Calculated properties

At the DFT-r2SCAN level, Pt₂ZrO₆ (No. 136) shows a calculated band-gap energy of 0.78 eV.